Computed values

When Si replacing S (SiS) in stannite-type copper cadmium tin sulphide (substitution level 1/16) is calculated with r²SCAN+D3(BJ)-ATM, the substitution energy is 3.0 eV.
When La₅SnTe₄ (space group I4/m, #87) is calculated with HSE03, the calculated band gap Eg is 0.0 eV.